When the initial uptake of Mo(CO)6 after the inhibitor benzotriazole (100 Pa; a layer with a one-molecule gap in each cell wherever it stays) on bare Mo(110) versus amorphous Si3N4 with 4.3 NH2 and 4.3 NH per nm² (precursor at 10 Pa) is calculated with transition-state theory on optB88-vdW//r2SCAN+rVV10 (no better than guessing on published processes) (remark: r2SCAN+rVV10 missed its lab check on sticking probabilities; first steps on ideal surfaces, not a film's selectivity; one patch of a glass that a learned potential made; the slab has a lower form; this approach missed its lab check on selectivity; uptake on Mo(110) may be too high; uptake on Si3N4 may be too high), the decadic logarithm of the uptake rate ratio r(Mo(110))/r(Si3N4) at 150 °C is 9.9, the decadic logarithm of the uptake rate ratio r(Mo(110))/r(Si3N4) at 250 °C is 8.8 and the decadic logarithm of the uptake rate ratio r(Mo(110))/r(Si3N4) at 350 °C is 7.9.